Simulation summary

Within DD-r²SCANH with spin-orbit coupling, hexagonal MoTe₂ is found to have a calculated Eg of 1.16 eV. In the lab, MoTe2 (P63/mmc) shows a band gap of 1.0 eV (2H, indirect, bulk).
ZnO (P6₃mc, No. 186) (temperature: 300) was studied in Boltzmann equation in PET-MAD, on a structure that the potential relaxed and DFT didn't, where its MLIP-BTE fraction of phonon thermal conductivity arising from intermode tunneling at 300 K equals 0.23 %, its MLIP-BTE ratio of four-phonon to total scattering for heat-conducting modes at T = 300 K equals 14.7 %, its κ-weighted median phonon MFP (MLIP, BTE, 300 K) equals 130.0 nm, its κL along a at 300 K (MLIP, BTE) equals 49.59 W/mK, its lattice contribution to the thermal conductivity along b at 300 K (Boltzmann transport, ML interatomic potential) equals 49.59 W/mK and its MLIP-based BTE lattice thermal conductivity along c at 300 K equals 63.23 W/mK. When ZnO (wurtzite, P63mc) is measured, the thermal conductivity is 60 W/(m K) (in the basal plane) and the thermal conductivity is 69 W/(m K) (along c).
A (113) slab of FeNi₂Pt (P4₂/mmc, No. 131) was studied in DFT-r2SCAN, where its surface energy equals 2.20 J/m^2.
Within DFT-HSE06, CaMnF4 (I41/a) is found to have a calculated Eg of 6.02 eV.
Within r²SCAN+rVV10, for the best-conducting or the mean polarisation, Na3In5F12 (Im-3) (wavelength: 633, thickness: 10) is found to have an Epl of the lowest plasmon mode (best-conducting or average polarization) of 2.13 eV.
Rb2Li2Mg3H4F6 (I4/mmm) was studied in the Bethe-Salpeter equation (on r²SCAN's bands), where its BSE binding energy of the lowest singlet exciton equals 1.189 eV, its singlet–triplet exchange splitting of the lowest exciton equals 483.6 meV, its oscillator strength of the first bright exciton along its strongest polarization direction equals 6.7 per nm³, its total oscillator strength f_tot of the first bright exciton equals 4.50 per nm³, its energy of the first non-dark singlet exciton relative to the lowest singlet equals 375 meV and its energy separation from S1 to the first bright excitonic state equals 375 meV.
Within BEEF-vdW, NdAg₃As (P4/nmm, No. 129) is found to have a ΔEf of -0.44 eV per atom.
A (102) slab of AgGaSi₂P₄ (I4̄, No. 82) was studied in DFT-r2SCAN (remark: may be polar), where its surface energy equals 0.84 J/m^2.
A (112) slab of ordered Ga₀.₅Al₀.₅Sb (P4̄m2, No. 115) was studied in DFT-r2SCAN, where its VBM depth below vacuum equals 4.89 eV.
The (20-1) surface of Na2InAlGe4 (Cc) was studied in r²SCAN+rVV10 (remark: perhaps lowered by a distortion), where its surface energy equals 0.84 J/m^2.
HgZn₂ (Cmcm, No. 63) was studied in r²SCAN+rVV10, where its majority-minus-minority spin polarisation of the current equals 0.00 %, its r.m.s. velocity on the Fermi surface equals 13.97 10⁵ m/s, its minimum plasma frequency over all directions equals 7.25 eV, its ρ0λ equals 12.8 10⁻¹⁶ Ω m², its ρ × λ (best axis) equals 12.4 10⁻¹⁶ Ω m² and its product of bulk resistivity and mean free path along the least favourable axis equals 13.4 10⁻¹⁶ Ω m².
cristobalite-type BPO4 (I-4) was studied in r²SCAN+rVV10, where its ΔEf equals -2.52 eV per atom.
Within r²SCAN+rVV10, a (001) slab of ordered PbAs₀.₂₅P₀.₇₅ (P1̄, No. 2) is found to have a surface energy of 0.19 J/m^2.
CaCdO₂ (R3̄m, No. 166) was studied in DFT-r2SCAN, where its ΔEf equals -2.25 eV per atom.
Cs2BiVO4(O2) (P212121) was studied in DFT-r2SCAN, where its ΔEf equals -1.84 eV per atom.
AlN was studied in DD-r²SCANH, where its excess of the smallest direct bandgap over the fundamental bandgap at the DD-r2SCANH level equals 0.00 eV.
ScZr₄B₄C₃ (P3̄m1, No. 164) was studied in DFT-r2SCAN, where its atomic volume equals 11.7 A^3/atom.
Within anisotropic Eliashberg theory in r²SCAN, NiBe3 (Fm-3m) (spin-orbit: if heavy) is found to have an anisotropic Migdal–Eliashberg critical temperature Tc (r²SCAN, SOC-corrected where applicable) of 1.9 K.
Within MPB, on r²SCAN+rVV10 with the gap of HSE06, Si4B30As4P (P-1) is found to have a shortest anomalous-dispersion wavelength λ_min of a waveguide of 544 nm.
Within DFT-PBEsol, a (321) slab of Nb₆AlSn (Pm3̄, No. 200) is found to have a work function Φ of 3.96 eV.
ordered In₀.₅Ga₀.₅P (Pmc2₁, No. 26) was studied in DD-r²SCANH with spin-orbit coupling, where its excess of the smallest direct bandgap over the fundamental bandgap at the DD-r2SCANH level equals 0.00 eV.
BaLa2NbN4F (I4/mcm) was studied in DFT-HSE06, where its calculated smallest direct gap equals 1.94 eV and its calculated electronic band gap Eg with SOC included equals 1.94 eV.
BaLuAgTe3 (Cmcm) was studied in DFT-r2SCAN, where its bulk modulus K equals 39 GPa.
Within r²SCAN+rVV10, a (211) slab of BaTaO₃ (Pm3̄m, No. 221) is found to have a surface energy of 1.57 J/m^2.